At the DFT (r2SCAN) level, Pt-Al divacancy in PtAl2 in Fm-3m (remark: not checked against measurements) shows a complex binding energy (Al vacancy and Pt vacancy, > 0 is attractive) of 0.37 eV.
At the ωB97M-V//ωB97X-D3(BJ) level, the gas-phase dissociation AlCpCl2⁺ → AlCl2 + Cp⁺ (remark: not checked against measurements) shows a D(0 K) of 2.93 eV.
According to HSE06 on r2SCAN geometries, an O atom (bonded to 2 Ga and 1 Zn; 3.65 Å from the defect) at interstitial H (charge -1; as a hydroxyl; nearest metals Ga at 2.4 Å, Ga at 2.5 Å, Ga at 2.5 Å, Ga at 2.7 Å and In at 3.3 Å) in In-Ga-Zn oxide (amorphous, 1:3:2 metal atomic ratio) (remark: such values missed their lab check; a learned potential made the glass; it may ionize in a larger cell; metals trap two of the electrons, and in HSE06 such forms are almost never as stable as charge +1) has a ¹⁷O quadrupole coupling constant (C_Q) of 3.92 MHz.
According to r2SCAN+rVV10, the reaction C2H5* + H* → C2H6(g) (recombinative desorption) at two bonded surface atoms (Ga-C2H5 and N-H) on otherwise clean (10-10)-oriented GaN surface (1.32 nm² surface cell) has a Bader charge of reacting Ga (TS) of 1.64 e, a Bader charge of reacting N (TS) of -1.62 e, a Bader charge of reacting H (TS) of 0.33 e and a Bader charge of reacting C (TS) of -0.41 e.
At the hybrid DFT (HSE06) level, Sn on Si's site next to a vacancy of O in α-quartz SiO2 in P3221 (charge -1, spin 1/2, about C1 symmetry, nucleus: Sn with 3 O at 2.02 to 2.04 Å, part of the defect and with the most spin) (remark: the isotropic part lacks core polarization) shows an A(¹¹⁹Sn) principal value (smallest in magnitude) of -7886 MHz, a ¹¹⁹Sn hyperfine A-tensor eigenvalue with the second-largest absolute value of -7964 MHz and a principal ¹¹⁹Sn hyperfine coupling constant of largest magnitude of -8581 MHz.
According to HSE06 on r2SCAN geometries, an O atom (bonded to 3 In and 1 Zn at 1.91 to 2.17 Å) in In-Ga-Zn oxide (amorphous, 5:1:3 metal atomic ratio) (melt-quench model no. 1, without defects) (remark: such values missed their lab check; a learned potential made the glass) has a ¹⁷O quadrupole coupling constant (C_Q) of -2.44 MHz.
According to rev-vdW-DF2//r2SCAN+rVV10, the etch step (*Si)SiHCl2 → *SiH + SiCl2(g) (SiCl2 leaving) on (111) surface of silicon with every outermost atom terminated by a single hydrogen atom (1.15 nm² surface cell) (remark: r2SCAN+rVV10 missed its lab check on desorption) has a reaction energy E_rxn with the separated products as the final state of 1.75 eV and a desorption energy E_des of the volatile product of 0.35 eV.
According to HISS, an As vacancy near where Al2O3 meets the cation-terminated (001) face of In0.5Ga0.5As (4.8 Å into the In0.5Ga0.5As from interface 2, the lower cation-terminated (001) face of In0.5Ga0.5As against Al2O3, at a site bonded to 2 Ga + 2 In, Fermi level at the VBM of In0.5Ga0.5As, against grey As) (remark: one site in one model; the defect moves or rebonds away from this site; not converged with the cell's size; not checked against measurements) has a formation energy for a defect charge of -3 of 6.83 eV.
At the transition-state theory on optB88-vdW//r2SCAN+rVV10 level, the reaction Mo(PhEt)2 → Mo(PhEt)* + PhEt* (Mo(PhEt)2 = bis(ethylbenzene)molybdenum) at a full inhibitor layer of acetylacetone (enol) (bound by Hacac → C5H7O2* + ½ H2; 3.3 per nm²) on clean Mo(110) (1.54 nm² slab cell, gas phase at 10 Pa) (remark: not checked against measurements; a structure isn't fully relaxed; from a constrained structure, not a true saddle; its electronic state is in doubt; the final products' energy is unknown; the inhibitors move aside, over an unknown barrier; with estimated vibrations) shows a log10 of the net rate per site in s⁻¹ at 150 °C, for this reaction in the absence of competing ones of -94.6, a log10 of the net rate per site in s⁻¹ at 250 °C, for this reaction in the absence of competing ones of -76.7 and a log10 of the net rate per site in s⁻¹ at 350 °C, for this reaction in the absence of competing ones of -64.6.
According to rev-vdW-DF2, atomic Cl adsorbed on Cu(100), with half a layer of Cl in fourfold hollows (c(2×2)) (coverage of 0.99 nm⁻²) has a length of the shortest adsorbate-to-surface Cl-Cu bond of 2.38 Å.
According to LAK + Boltzmann transport with a constant mean free path, PtSbS in No. 198 (cell and coordinates from the r²SCAN meta-GGA) (remark: the same calculation in r2SCAN missed its lab check; the mean Hall coefficient's sign depends on the scattering that is assumed) has an ordinary RH (295 K, B → 0) of 6.31 ×10⁻¹⁰ m³/C.
At the r2SCAN+rVV10 level, Ca adatom on free-standing single-layer hexagonal BN with a four-atom vacancy (one N plus its three nearest neighbours) and 6 O-substituted rim atoms (remark: not checked against measurements; the atom falls into the opening, which then holds it; leaving the opening costs more) shows a penetration barrier through the sheet from the landing site of 0.00 eV.